Computed values

Ti(NH)I3*-to-Ti(HI)NI2* step over the N/Ti-terminated TiN(100) facet; r²SCAN+rVV10//rev-vdW-DF2 (remark: this method puts whole depositions too far uphill; a bond is so stretched that an adsorbate may be little more than its pieces); energy change of the surface reaction, each species adsorbed on its own: 2.43 eV
splitting of CHCCH* into co-products CHC* and CH* on the (110) face of molybdenum; rev-vdW-DF2 (remark: not checked against measurements); energy change of the surface reaction, each species adsorbed on its own: -0.78 eV
CH2OH* → HCHO* + H* on the Si-terminated TaSi2(10-12) surface; rev-vdW-DF2 (remark: not checked against measurements; the surface itself rearranges); energy change of the surface reaction, each species adsorbed on its own: -0.61 eV
amorphous silicon oxycarbide with 9% C and no H (modelled as Si42C10O64), reaction Si-O + HCl → Si-Cl + H-O of one molecule with one Si-O bond, at one 1.63 Å bond picked as typical, with the attacked Si bonded to 4 O, and the leaving O to 2 Si at an angle of 134° to the bond; r²SCAN+rVV10 (remark: this method missed its lab check on reaction energies; the glass is a bond-switching model; the attacked bond doesn't fully break); reaction energy relative to the gas-phase molecule and the pristine glass (negative = exothermic): 1.02 eV
*CH2CHCH + *O → *CH2CHC + *OH on Rh(111); r²SCAN+rVV10//rev-vdW-DF2 (remark: not checked against measurements; the slab's lower magnetic state isn't used); energy change of the surface reaction, each species adsorbed on its own: 0.00 eV
reaction Ru(cyclo[C(C(CH3)2)CHCHC(CH3)CHCH])(tmm)* → Ru(tmm)* + cyclo[C(C(CH3)2)CHCHC(CH3)CHCH]* on Ru(0001), tmm: trimethylenemethane; optB88-vdW//rev-vdW-DF2 (remark: this method puts whole depositions too far uphill); energy change of the surface reaction, each species adsorbed on its own: -0.39 eV
a-Si3N4 with 4.3 NH2/nm² and 4.3 NH/nm², reaction N-H* + Hf(OiPr)4 → N-Hf(OiPr)3* + iPrOH (Hf(OiPr)4 = tetraisopropoxohafnium) at a full inhibitor layer of acetylacetone (enol) (bound by Hacac + NH2* → C5H7O2* + NH3; 3.4 per nm²), less one molecule per cell,, surface cell area 1.16 nm²; ωB97M-V//r²SCAN+rVV10 (remark: not checked against measurements; its edge-sharing tetrahedra may be unusually reactive; one patch of a glass that a learned potential made; the slab has a lower form); reaction energy from the separated reactants to the separated products: 0.66 eV
the reaction CCCC* → CCC* + C* on Si-terminated tetragonal MoSi2(112); rev-vdW-DF2 (remark: not checked against measurements; the surface itself rearranges); energy change of the surface reaction, each species adsorbed on its own: 0.42 eV
SiO2 (amorphous, 4.1 surface F per nm²), reaction HfCl4 → HfCl3* + Cl* (opening one of the surface's Si-O bonds), surface cell area 1.45 nm²; rev-vdW-DF2//r²SCAN+rVV10 (remark: not checked against measurements; one patch of a glass that a learned potential made; the slab has a lower form); reaction energy before product desorption, relative to the separated reactants: -0.48 eV
loss of the acetylacetonate ligand from Al(N(CH3)2)(acac)* to give Al(N(CH3)2)* and acac* on Al/Ni-terminated NiAl(110), acac: acetylacetonate; rev-vdW-DF2 (remark: this method puts whole depositions too far uphill); energy change of the surface reaction, each species adsorbed on its own: 1.53 eV
bare Cu(111), reaction C6H13S* + H2 → HexSH + H* at a full inhibitor layer of hexanethiol (bound by HexSH → C6H13S* + ½ H2; 6.1 per nm²), 1.48 nm² cell; optB88-vdW//r²SCAN+rVV10 (remark: r2SCAN+rVV10 missed its lab check on layers' densities and losses); reaction energy before product desorption, relative to the separated reactants: 0.47 eV; reaction energy from the separated reactants to the separated products: 2.00 eV; energy required to desorb the gaseous product: 1.53 eV
amorphous HfO2 slab with a coverage of 6.7 OH nm⁻², holding the Ru(dmbd)(CO)2 fragment left when Ru(dmbd)(CO)3 loses CO, reaction Ru(dmbd)(CO)2* + H2 → Ru(dmbd)(CO)(H2)* + CO, surface cell area 1.19 nm²; rev-vdW-DF2//r²SCAN+rVV10 (remark: not checked against measurements; one patch of a glass that a learned potential made; the precursor's own reaction is doubtful); reaction energy before product desorption, relative to the separated reactants: 1.17 eV; reaction energy from the separated reactants to the separated products: 1.37 eV; energy required to desorb the gaseous product: 0.19 eV
CH3N(CH3)CHCH(CH3)O* → CH3CHCHN(CH3)CH3* + O* on Ni/Si-terminated NiSi(111); rev-vdW-DF2 (remark: not checked against measurements); energy change of the surface reaction, each species adsorbed on its own: -1.03 eV
OH-terminated amorphous TiO2 (4.1 OH nm⁻²), reaction [C6H6N]* + MoO2Cl2 → Cl* + [C6H6N]MoO2Cl at a full inhibitor layer of aniline (bound by aniline + OH* → C6H6N* + H2O; 2.7 per nm²), less one molecule per cell,, surface cell area 1.46 nm²; r²SCAN+rVV10 (remark: not checked against measurements; one patch of a glass that a learned potential made; the separated products may be too high); reaction energy from the separated reactants to the separated products: -0.27 eV
(01-12) surface of α-AlF3 at its hexacoordinate site, ligand transfer F* + Hacac → acac* + HF, which hands acac to a top Al atom (originally bonded to 6 F), 1.92 nm² supercell; ωB97M-V//r²SCAN+rVV10 (remark: not checked against measurements; the product has a lower form); reaction energy from the separated reactants to the separated products: -0.77 eV; ΔE_des of the gaseous product: 1.51 eV
elementary step Mo(NH2)(OH)* → Mo(NH)(OH)* + H* on β-Mo2N(001) (Mo/N termination); RPBE//rev-vdW-DF2 (remark: this method puts whole depositions too far uphill; the program warned about an electronic state); energy change of the surface reaction, each species adsorbed on its own: -0.08 eV
the reaction IrI* → Ir* + I* on Ir(111); r²SCAN+rVV10//rev-vdW-DF2 (remark: this method puts whole depositions too far uphill); energy change of the surface reaction, each species adsorbed on its own: 0.11 eV
OH-terminated amorphous Al2O3 (7.2 OH nm⁻²), reaction MoCl5 → MoCl4* + Cl* at a full inhibitor layer of CF3C2H4SH (bound by CF3C2H4SH + OH* → C3H4SF3* + H2O; 2.7 per nm²), surface cell area 1.11 nm²; r²SCAN+rVV10 (remark: not checked against measurements; a product has no bond to the surface, and might desorb; a surface atom is drawn up, over an unknown barrier; one patch of a glass that a learned potential made; other bonds change too; the slab has a lower form); reaction energy before product desorption, relative to the separated reactants: -1.72 eV
bare C54-phase TiSi2(001), reaction butanal → C4H7O* + H* (by C-H scission), surface cell area 1.57 nm²; r²SCAN+rVV10 (remark: not checked against measurements; other bonds change too; the slab has a lower form); E(adsorbed products) − E(separated reactants), with the surface annealed: -2.13 eV
reaction Co(iPr-dad)* → Co(CH3CH(CH3)NCHCNCH(CH3)CH3)* + H* on Si-terminated CoSi2(111), iPr-dad: 1,4-diisopropyl-1,4-diazabutadiene; RPBE//rev-vdW-DF2 (remark: this method puts whole depositions too far uphill); energy change of the surface reaction, each species adsorbed on its own: -0.34 eV
reaction ring-C6* → chain-C6* on Ru/Si-terminated CsCl-type RuSi(110), chain-C6: a chain of bare carbon atoms, ring-C6: a ring of bare carbon atoms; optB88-vdW//rev-vdW-DF2 (remark: not checked against measurements; the surface itself rearranges); energy change of the surface reaction, each species adsorbed on its own: 0.30 eV
reaction Ru(EtCp)* + H* → Ru* + EtCpH* on Al-terminated RuAl(100), EtCpH: 1-ethylcyclopentadiene; rev-vdW-DF2 (remark: this method puts whole depositions too far uphill); energy change of the surface reaction, each species adsorbed on its own: 1.58 eV
amorphous WO3 with 4.1 OH per nm² (a model of tungsten's native oxide), reaction Ru(dmbd)(CO)3 → C9H9O3Ru* + H* (by C-H scission; Ru(dmbd)(CO)3 = tricarbonyl(2,3-dimethylbutadiene)ruthenium), 1.46 nm² cell; r²SCAN+rVV10 (remark: not checked against measurements; one patch of a glass that a learned potential made); reaction energy before product desorption, relative to the separated reactants: 0.67 eV